First-principles data

* 1T-vanadium diselenide, -1.6% (0001) biaxial strain: HSE06+D3(BJ) magnetic moment 0.38 μB/atom